amorphous In-Ga-Zn oxide (In:Ga:Zn = 1:3:6), Zn atom (bonded to 4 O; 3.43 Å from the defect) at an O vacancy holding one H (charge -1; as H on metal; the missing O was bonded to 2 Ga and 1 Zn; nearest metals Ga at 1.7 Å, Zn at 1.9 Å, Ga at 2.5 Å, Zn at 3.2 Å and Ga at 3.3 Å) | HSE06 on r2SCAN geometries (remark: such values missed their lab check; a learned potential made the glass; it may ionize in a larger cell; metals trap two of the electrons, and in HSE06 such forms are almost never as stable as charge +1; the sign means little, as η is near 1) | quadrupole coupling C_Q of ⁶⁷Zn: -35.3 MHz
a-GaZnO (Ga:Zn = 2:1), Zn atom (bonded to 4 O at 1.93 to 2.11 Å), pristine, quenched model 3 | r2SCAN with semicore states (remark: such values missed their lab check; a learned potential made the glass) | quadrupole coupling C_Q of ⁶⁷Zn: 51.7 MHz
amorphous Ga-Zn oxide (Ga:Zn = 1:2), Zn atom (bonded to 5 O; 3.93 Å from the defect) at an O vacancy (charge +2; the missing O was bonded to 3 Zn; nearest metals Zn at 1.8 Å, Zn at 1.9 Å, Ga at 3.0 Å, Ga at 3.1 Å and Ga at 3.2 Å) | LAK on r2SCAN geometries (remark: such values missed their lab check; a learned potential made the glass; includes a lasting rearrangement of the glass; the sign means little, as η is near 1) | quadrupole coupling C_Q of ⁶⁷Zn: 12.7 MHz
amorphous mixed oxide of indium, gallium and zinc in the atomic proportions 3:1:1, Zn atom (bonded to 5 O at 1.98 to 2.13 Å), pristine, quenched model 8 | LAK on r2SCAN geometries (remark: such values missed their lab check; a learned potential made the glass) | quadrupole coupling C_Q of ⁶⁷Zn: 6.9 MHz
amorphous In-Zn oxide (In:Zn = 1:3), Zn atom (bonded to 3 O and 1 H; to 4 O without the defect; 1.78 Å from the defect) at an O vacancy holding one H (charge +1; as H on metal; the missing O was bonded to 1 In and 3 Zn; nearest metals Zn at 2.0 Å, Zn at 2.1 Å, In at 2.4 Å, Zn at 2.8 Å and Zn at 3.4 Å) | r²SCAN (remark: such values missed their lab check; a learned potential made the glass) | quadrupole coupling C_Q of ⁶⁷Zn: 50.7 MHz | field-gradient asymmetry η: 0.23
a-GaZnO (Ga:Zn = 1:1), Zn atom (bonded to 4 O at 1.92 to 2.02 Å) (the higher in coupling of 2 such), pristine, quenched model 4 | r2SCAN with semicore states (remark: such values missed their lab check; a learned potential made the glass; the sign means little, as η is near 1) | quadrupole coupling C_Q of ⁶⁷Zn: 15.1 MHz
a-InZnO (In:Zn = 1:2), Zn atom (bonded to 4 O at 1.90 to 2.06 Å), pristine, quenched model 4 | LAK on r2SCAN geometries (remark: such values missed their lab check; a learned potential made the glass) | quadrupole coupling C_Q of ⁶⁷Zn: -18.5 MHz
amorphous In-Ga-Zn oxide (In:Ga:Zn = 1:1:4), Zn atom (bonded to 5 O; 3.52 Å from the defect) at an O vacancy with one H 4.2 Å away (charge -1; as H on metal; the missing O was bonded to 4 Zn; the metals nearest to the vacant site are Zn at 1.5 Å, Zn at 1.7 Å, In at 2.1 Å, Zn at 2.7 Å and Zn at 3.3 Å) | r²SCAN (remark: such values missed their lab check; a learned potential made the glass; it may ionize in a larger cell; metals trap two of the electrons, and in HSE06 such forms are almost never as stable as charge +1) | quadrupole coupling C_Q of ⁶⁷Zn: -8.9 MHz | field-gradient asymmetry η: 0.63
amorphous mixed oxide of indium, gallium and zinc in the atomic proportions 5:1:3, Zn atom (bonded to 4 O; 3.05 Å from the defect) at interstitial H (charge -1; as H on metal; nearest metals Zn at 1.7 Å, Zn at 1.9 Å, In at 2.3 Å, Ga at 2.4 Å and Zn at 3.1 Å) | r²SCAN (remark: such values missed their lab check; a learned potential made the glass; usually not the lowest form at this charge) | quadrupole coupling C_Q of ⁶⁷Zn: -20.6 MHz | field-gradient asymmetry η: 0.47
amorphous mixed oxide of indium, gallium and zinc in the atomic proportions 1:3:2, Zn atom (bonded to 4 O; 3.98 Å from the defect) at an O vacancy with one H 2.1 Å away (charge -1; as H on metal; the missing O was bonded to 1 In, 1 Ga and 1 Zn; the metals nearest to the vacant site are Zn at 1.5 Å, Ga at 1.6 Å, In at 2.4 Å, Ga at 3.1 Å and Zn at 3.3 Å) | LAK on r2SCAN geometries (remark: such values missed their lab check; a learned potential made the glass; the structure isn't a minimum in HSE06; metals trap two of the electrons, and in HSE06 such forms are almost never as stable as charge +1) | quadrupole coupling C_Q of ⁶⁷Zn: 13.2 MHz
melt-quenched amorphous InGaZnO4 (quench rate 270 K/ps), Zn atom (bonded to 4 O; 3.18 Å from the defect) at interstitial H (charge +1; as a hydroxyl; nearest metals Zn at 2.3 Å, Zn at 2.6 Å, In at 2.7 Å, Ga at 2.7 Å and Zn at 2.7 Å) | LAK on r2SCAN geometries (remark: such values missed their lab check; a learned potential made the glass) | quadrupole coupling C_Q of ⁶⁷Zn: 26.3 MHz
amorphous In-Zn oxide (In:Zn = 5:1), Zn atom (bonded to 5 O; 2.87 Å from the defect) at an O vacancy holding two H (charge 0; as two H on metals; the missing O was bonded to 3 In; nearest metals In at 2.0 Å, In at 2.3 Å, In at 2.5 Å, Zn at 2.9 Å and In at 3.4 Å) | HSE06 on r2SCAN geometries (remark: such values missed their lab check; a learned potential made the glass) | quadrupole coupling C_Q of ⁶⁷Zn: 17.3 MHz
amorphous mixed oxide of indium, gallium and zinc in the atomic proportions 1:1:2, Zn atom (bonded to 5 O; to 4 O without the defect; 1.85 Å from the defect) at an O vacancy (charge +2; the missing O was bonded to 2 In and 2 Zn; nearest metals Zn at 1.8 Å, In at 2.3 Å, In at 2.3 Å, Zn at 2.8 Å and Ga at 3.3 Å) | r²SCAN (remark: such values missed their lab check; a learned potential made the glass) | quadrupole coupling C_Q of ⁶⁷Zn: -17.5 MHz | field-gradient asymmetry η: 0.73
amorphous In-Zn oxide (In:Zn = 1:5), Zn atom (bonded to 4 O at 1.92 to 2.04 Å), defect-free, quenched sample 5 | LAK on r2SCAN geometries (remark: such values missed their lab check; a learned potential made the glass) | quadrupole coupling C_Q of ⁶⁷Zn: 23.6 MHz
amorphous mixed oxide of indium, gallium and zinc in the atomic proportions 3:1:2, Zn atom (bonded to 4 O; 2.48 Å from the defect) at two interstitial H from a split H2 (charge 0; as one H on metal and a hydroxyl; the metals nearest to either H are Zn at 1.6 Å, Zn at 1.9 Å, Ga at 2.3 Å, Zn at 2.5 Å and In at 2.7 Å) | LAK on r2SCAN geometries (remark: such values missed their lab check; a learned potential made the glass; includes a lasting rearrangement of the glass; the sign means little, as η is near 1) | quadrupole coupling C_Q of ⁶⁷Zn: -25.8 MHz
amorphous In-Ga-Zn oxide (In:Ga:Zn = 1:2:1), Zn atom (bonded to 4 O at 1.93 to 2.11 Å), defect-free, quenched sample 7 | r2SCAN with semicore states (remark: such values missed their lab check; a learned potential made the glass) | quadrupole coupling C_Q of ⁶⁷Zn: 21.8 MHz
a-GaZnO (Ga:Zn = 1:5), Zn atom (bonded to 4 O; 2.44 Å from the defect) at interstitial H (charge -1; as a hydroxyl; nearest metals Zn at 2.2 Å, Zn at 2.4 Å, Zn at 2.4 Å, Zn at 2.4 Å and Zn at 2.8 Å) | r²SCAN (remark: such values missed their lab check; a learned potential made the glass; it may ionize in a larger cell; metals trap two of the electrons, and in HSE06 such forms are almost never as stable as charge +1; includes a lasting rearrangement of the glass) | quadrupole coupling C_Q of ⁶⁷Zn: -11.6 MHz | field-gradient asymmetry η: 0.86
amorphous In-Ga-Zn oxide (In:Ga:Zn = 5:1:6), Zn atom (bonded to 4 O; 3.65 Å from the defect) at an O vacancy holding one H (charge +1; as H on metal; the missing O was bonded to 2 In and 2 Zn; nearest metals In at 1.8 Å, In at 2.1 Å, Zn at 2.4 Å, Zn at 2.7 Å and Zn at 2.9 Å) | LAK on r2SCAN geometries (remark: such values missed their lab check; a learned potential made the glass; includes a lasting rearrangement of the glass) | quadrupole coupling C_Q of ⁶⁷Zn: -20.8 MHz
amorphous mixed oxide of indium, gallium and zinc in the atomic proportions 2:1:3, Zn atom (bonded to 4 O; to 5 O without the defect; 2.50 Å from the defect) at an O vacancy holding one H (charge -1; as H on metal; the missing O was bonded to 1 Ga and 3 Zn; nearest metals Ga at 1.8 Å, Zn at 1.9 Å, Zn at 2.5 Å, Zn at 2.9 Å and Zn at 3.3 Å) | r²SCAN (remark: such values missed their lab check; a learned potential made the glass; it may ionize in a larger cell; metals trap two of the electrons, and in HSE06 such forms are almost never as stable as charge +1) | quadrupole coupling C_Q of ⁶⁷Zn: -16.5 MHz | field-gradient asymmetry η: 0.40
amorphous In-Ga-Zn oxide (In:Ga:Zn = 2:1:2), Zn atom (bonded to 4 O; 3.54 Å from the defect) at interstitial H (charge +1; as a hydroxyl; nearest metals Zn at 2.5 Å, Zn at 2.6 Å, In at 2.8 Å, In at 2.8 Å and In at 3.2 Å) | HSE06 on r2SCAN geometries (remark: such values missed their lab check; a learned potential made the glass; includes a lasting rearrangement of the glass) | quadrupole coupling C_Q of ⁶⁷Zn: 21.9 MHz
amorphous mixed oxide of indium, gallium and zinc in the atomic proportions 3:2:1, Zn atom (bonded to 4 O; 3.69 Å from the defect) at an O vacancy (charge +2; the missing O was bonded to 1 In and 2 Ga; nearest metals Ga at 1.9 Å, Ga at 2.1 Å, In at 2.1 Å, In at 3.3 Å and Ga at 3.5 Å) | HSE06 on r2SCAN geometries (remark: such values missed their lab check; a learned potential made the glass; includes a lasting rearrangement of the glass) | quadrupole coupling C_Q of ⁶⁷Zn: 28.6 MHz
a-InZnO (In:Zn = 2:1), Zn atom (bonded to 4 O; 2.47 Å from the defect) at interstitial H (charge -1; as a hydroxyl; nearest metals Zn at 2.5 Å, In at 2.6 Å, In at 2.6 Å, Zn at 2.7 Å and In at 2.9 Å) | HSE06 on r2SCAN geometries (remark: such values missed their lab check; a learned potential made the glass; it may ionize in a larger cell; metals trap two of the electrons, and in HSE06 such forms are almost never as stable as charge +1; includes a lasting rearrangement of the glass) | quadrupole coupling C_Q of ⁶⁷Zn: 19.4 MHz
amorphous mixed oxide of indium, gallium and zinc in the atomic proportions 2:3:1, Zn atom (bonded to 4 O; 3.92 Å from the defect) at an O vacancy (charge 0; the missing O was bonded to 2 In, 1 Ga and 1 Zn; nearest metals Zn at 1.4 Å, In at 1.8 Å, In at 2.3 Å, Ga at 2.7 Å and Ga at 3.8 Å) | LAK on r2SCAN geometries (remark: such values missed their lab check; a learned potential made the glass) | quadrupole coupling C_Q of ⁶⁷Zn: 15.4 MHz
a-InZnO (In:Zn = 1:1), Zn atom (bonded to 4 O at 1.91 to 2.10 Å), pristine, quenched model 7 | r2SCAN with semicore states (remark: such values missed their lab check; a learned potential made the glass) | quadrupole coupling C_Q of ⁶⁷Zn: 25.9 MHz
a-GaZnO (Ga:Zn = 5:1), Zn atom (bonded to 4 O; 3.89 Å from the defect) at an O vacancy (charge 0; the missing O was bonded to 3 Ga; nearest metals Ga at 1.5 Å, Ga at 1.5 Å, Ga at 2.4 Å, Ga at 2.9 Å and Ga at 3.3 Å) | LAK on r2SCAN geometries (remark: such values missed their lab check; a learned potential made the glass) | quadrupole coupling C_Q of ⁶⁷Zn: 17.4 MHz